Simulation summary

[PET-MAD-S 1.6 (machine-learned potential)] Sc3As2S (C2/m): isotropic shear modulus μ (Hill approximation) = 58.66 GPa, Hill-averaged Young's modulus = 143.2 GPa, ν_VRH = 0.220, isotropic aggregate V_P = 6.048 km s⁻¹, transverse acoustic velocity v_T in polycrystalline form = 3.623 km s⁻¹, Θ_D (elastic) = 442.5 K
[PET-OMat-S (machine-learned potential)] Sc₃SiTe₂ (C2/m, No. 12): isotropic shear modulus μ (Hill approximation) = 37.76 GPa, Hill-averaged Young's modulus = 94.88 GPa, ν_VRH = 0.256, isotropic aggregate V_P = 4.889 km s⁻¹, transverse acoustic velocity v_T in polycrystalline form = 2.799 km s⁻¹, Θ_D (elastic) = 320.9 K
[PBEsol] CdZnTe2 (P3m1): isotropic shear modulus μ (Hill approximation) = 17.43 GPa, Hill-averaged Young's modulus = 46.25 GPa, single-crystal elastic constant C11 = 67.35 GPa, single-crystal elastic constant C12 = 33.92 GPa, single-crystal elastic constant C13 = 28.34 GPa, single-crystal elastic constant C33 = 86.71 GPa
[MACE-MPA-0 (machine-learned potential)] CaPdO3 (Cmcm): isotropic shear modulus μ (Hill approximation) = 64.90 GPa, Hill-averaged Young's modulus = 167.6 GPa, ν_VRH = 0.292, isotropic aggregate V_P = 6.296 km s⁻¹, transverse acoustic velocity v_T in polycrystalline form = 3.415 km s⁻¹, Θ_D (elastic) = 501.0 K